{"formula": "orthorhombic silicon diselenide", "sg": "Ibam", "case": "substitutional magnesium on the silicon site, 1-in-12 replacement", "xc": "r2SCAN+rVV10", "remark": "doubtful: the moment doesn't fit the electron count, so bands are partly filled on this k-mesh", "net spin magnetic moment per cell [Bohr magnetons]": 1.785, "highest spin moment of any atom [Bohr magnetons]": 0.155}
{"formula": "Ga7As3Sb4", "sg": "Cm", "case": "neutral antimony-on-gallium antisite defect (site 4 of 7), simulation box of 42 atoms", "xc": "r²SCAN", "remark": "doubtful", "net spin magnetic moment per cell [Bohr magnetons]": 0.143, "highest spin moment of any atom [Bohr magnetons]": 0.027}
{"formula": "TaVO5", "sg": "Pnma", "case": "substitutional germanium on the oxygen site (site 3 of 4), 1-in-20 replacement", "xc": "BEEF-vdW", "net spin magnetic moment per cell [Bohr magnetons]": 2.001}
{"formula": "Cs2PbCl2At2", "sg": "I4/mmm", "case": "neutral cesium-site vacancy, simulation box of 35 atoms", "xc": "r²SCAN", "remark": "doubtful", "net spin magnetic moment per cell [Bohr magnetons]": 0.498, "highest spin moment of any atom [Bohr magnetons]": 0.082}
{"formula": "FeGa3", "sg": "P42/mnm", "case": "Co substituting for Fe, 1 in 8", "xc": "optB88-vdW", "remark": "doubtful: the moment doesn't fit the electron count, so bands are partly filled on this k-mesh", "net spin magnetic moment per cell [Bohr magnetons]": 0.854, "highest spin moment of any atom [Bohr magnetons]": 0.338}
{"formula": "KCuTe", "sg": "P63/mmc", "case": "substitutional zinc on the copper site, 1-in-8 replacement", "xc": "r2SCAN+rVV10", "remark": "doubtful: the moment doesn't fit the electron count, so bands are partly filled on this k-mesh", "net spin magnetic moment per cell [Bohr magnetons]": 0.778, "highest spin moment of any atom [Bohr magnetons]": 0.131}
{"formula": "ramsdellite titanium dioxide", "sg": "Pnma", "case": "substitutional indium on the titanium site, 1-in-8 replacement", "xc": "r2SCAN+rVV10", "net spin magnetic moment per cell [Bohr magnetons]": 0.958, "highest spin moment of any atom [Bohr magnetons]": 0.152}
{"formula": "Ca9Sn3O2", "sg": "P-3m1", "case": "neutral Ca vacancy (14-fold site), 28-atom cell", "xc": "SOGGA11", "net spin magnetic moment per cell [Bohr magnetons]": 1.999, "highest spin moment of any atom [Bohr magnetons]": 0.036}
{"formula": "chalcopyrite CuGaS2", "sg": "I-42d", "case": "Sb substituting for S, 1 in 16", "xc": "r²SCAN", "remark": "doubtful", "net spin magnetic moment per cell [Bohr magnetons]": 0.111, "highest spin moment of any atom [Bohr magnetons]": 0.025}
{"formula": "Ba2Sc2O5", "sg": "C2/c", "case": "substitutional hydrogen on the oxygen site (site 2 of 4), 1-in-20 replacement", "xc": "N12", "remark": "doubtful: the run may have ended in a false, metastable or unconverged electronic or spin state", "net spin magnetic moment per cell [Bohr magnetons]": 0.000, "highest spin moment of any atom [Bohr magnetons]": 0.000}
{"formula": "PbSi2C3", "sg": "P3m1", "case": "neutral carbon-site vacancy (site 3 of 6), simulation box of 36 atoms", "xc": "PBEsol+D3(BJ)", "remark": "doubtful: the moment doesn't fit the electron count, so bands are partly filled on this k-mesh", "net spin magnetic moment per cell [Bohr magnetons]": 1.129, "highest spin moment of any atom [Bohr magnetons]": 0.132}
{"formula": "beta-silicon carbide", "case": "substitutional lithium on the silicon site, 1-in-27 replacement", "xc": "r2SCAN+D3(BJ)", "net spin magnetic moment per cell [Bohr magnetons]": 3, "highest spin moment of any atom [Bohr magnetons]": 0.370}
{"formula": "Ga3Se2S", "sg": "P3m1", "case": "Bi substituting for S (site 2 of 2), 1 in 6", "xc": "DD-RSH-CAM", "remark": "doubtful", "net spin magnetic moment per cell [Bohr magnetons]": 1}
{"formula": "V5O12", "sg": "P1", "case": "Ti substituting for V (site 5 of 5), 20% Ti", "xc": "r2SCAN+D3(BJ)-ATM", "net spin magnetic moment per cell [Bohr magnetons]": 0.000, "highest spin moment of any atom [Bohr magnetons]": 0.000}
{"formula": "BaCdS2", "sg": "Pnma", "case": "neutral barium-site vacancy, simulation box of 32 atoms", "xc": "BLYP", "remark": "doubtful: the moment doesn't fit the electron count, so bands are partly filled on this k-mesh", "net spin magnetic moment per cell [Bohr magnetons]": 0.800, "highest spin moment of any atom [Bohr magnetons]": 0.180}
{"formula": "pseudolyonsite (copper(II) orthovanadate)", "case": "substitutional tantalum on the vanadium site, 1-in-4 replacement", "xc": "r²SCAN", "remark": "not the ground state", "net spin magnetic moment per cell [Bohr magnetons]": 6, "highest spin moment of any atom [Bohr magnetons]": 0.686}
{"formula": "CaAl2B2O7", "sg": "R32", "case": "substitutional zinc on the aluminum site, 1-in-8 replacement", "xc": "vdW-DF-cx", "net spin magnetic moment per cell [Bohr magnetons]": 1, "highest spin moment of any atom [Bohr magnetons]": 0.416}
{"formula": "BaVAsO6", "sg": "P312", "case": "neutral O vacancy, 27-atom cell", "xc": "r²SCAN", "net spin magnetic moment per cell [Bohr magnetons]": 2, "highest spin moment of any atom [Bohr magnetons]": 0.792}
{"formula": "MnIn2HfO6", "sg": "R3", "case": "neutral In vacancy (site 2 of 2), 40-atom cell", "xc": "PBEsol+U", "net spin magnetic moment per cell [Bohr magnetons]": 17, "highest spin moment of any atom [Bohr magnetons]": 4.671}
{"formula": "ordered AlP0.4Sb0.6", "sg": "I-4m2", "case": "neutral aluminum-site vacancy (site 2 of 3), simulation box of 50 atoms", "xc": "mBJ", "net spin magnetic moment per cell [Bohr magnetons]": 1, "highest spin moment of any atom [Bohr magnetons]": 0.077}
{"formula": "Ba2WO5", "sg": "Pnma", "case": "substitutional cobalt on the tungsten site, 1-in-4 replacement", "xc": "r2SCAN+rVV10", "net spin magnetic moment per cell [Bohr magnetons]": 3, "highest spin moment of any atom [Bohr magnetons]": 1.650}
{"formula": "pyrochlore lutetium stannate", "case": "substitutional calcium on the lutetium site, 1-in-8 replacement", "xc": "HSE03", "remark": "doubtful", "net spin magnetic moment per cell [Bohr magnetons]": 0.500, "highest spin moment of any atom [Bohr magnetons]": 0.047}
{"formula": "iron(III) fluoride", "sg": "I41/amd", "case": "substitutional cobalt on the iron site, 1-in-8 replacement", "xc": "r²SCAN", "net spin magnetic moment per cell [Bohr magnetons]": 1, "highest spin moment of any atom [Bohr magnetons]": 4.155}
{"formula": "LiLa2FeO6", "sg": "R-3", "case": "substitutional indium on the lithium site, 1-in-4 replacement", "xc": "r2SCAN+rVV10", "remark": "not the ground state", "net spin magnetic moment per cell [Bohr magnetons]": 12, "highest spin moment of any atom [Bohr magnetons]": 2.758}
{"formula": "indium vanadate-V", "case": "substitutional calcium on the indium site, 1-in-4 replacement", "xc": "TASK", "net spin magnetic moment per cell [Bohr magnetons]": 1, "highest spin moment of any atom [Bohr magnetons]": 0.188}
{"formula": "Ra2ZrO4", "sg": "I4/mmm", "case": "neutral zirconium-site vacancy, simulation box of 35 atoms", "xc": "r²SCAN", "net spin magnetic moment per cell [Bohr magnetons]": 4, "highest spin moment of any atom [Bohr magnetons]": 0.816}
{"formula": "In2Ga2SeTe3", "sg": "P3m1", "case": "substitutional cadmium on the indium site (site 1 of 2), 1-in-8 replacement", "xc": "r2SCAN+D3(BJ)", "remark": "doubtful: the moment doesn't fit the electron count, so bands are partly filled on this k-mesh", "net spin magnetic moment per cell [Bohr magnetons]": 0.785, "highest spin moment of any atom [Bohr magnetons]": 0.051}
{"formula": "RbSO4F", "sg": "P-1", "case": "substitutional nitrogen on the oxygen site (site 4 of 4), 1-in-16 replacement", "xc": "r2SCAN+rVV10", "net spin magnetic moment per cell [Bohr magnetons]": 1, "highest spin moment of any atom [Bohr magnetons]": 0.498}
{"formula": "Y6PdNi", "sg": "Pmc21", "case": "substitutional titanium on the yttrium site (site 2 of 4), 1-in-24 replacement", "xc": "r²SCAN", "remark": "doubtful: the moment doesn't fit the electron count, so bands are partly filled on this k-mesh", "net spin magnetic moment per cell [Bohr magnetons]": 6.559, "highest spin moment of any atom [Bohr magnetons]": 1.374}
{"formula": "CuAlTe2", "sg": "I-42d", "case": "Co substituting for Al, 1 in 8", "xc": "GGA-PBEsol", "net spin magnetic moment per cell [Bohr magnetons]": 2.001, "highest spin moment of any atom [Bohr magnetons]": 1.617}
{"formula": "Ca3SiO", "sg": "Imma", "case": "substitutional chromium on the calcium site (10-fold site), x_Cr = 16.7%", "xc": "r²SCAN", "net spin magnetic moment per cell [Bohr magnetons]": 4.016, "highest spin moment of any atom [Bohr magnetons]": 3.354}
{"formula": "Ga3AlPAs3", "sg": "P3m1", "case": "substitutional sulfur on the phosphorus site, 1-in-4 replacement", "xc": "vdW-DF-cx", "remark": "doubtful", "net spin magnetic moment per cell [Bohr magnetons]": 0.231, "highest spin moment of any atom [Bohr magnetons]": 0.030}